Task: estimate the HSE06 at r2SCAN's lattice result for the (O$_{\mathrm{As}}$–O$_{\mathrm{As}}$) defect complex in zincblende aluminum arsenide (defect charge +2, point group C2v) (remark: further local modes may be missing).
Answer: average distance between the other of the two defect O atoms and its 3 neighbouring Al atoms in a supercell of 64 lattice sites sampled at a single k-point 1.922 Å and average O–Al bond length over 3 bonds to one of the defect's two O atoms in a 64-site supercell with one k-point 1.922 Å